First-principles data

formula, space group, functional, work of adhesion to SrTiO3(001) (r2SCAN) [J/m^2], wetting ratio on SrTiO3(001) (r2SCAN)
InTe, Fm-3m, r²SCAN, 0.18, 0.45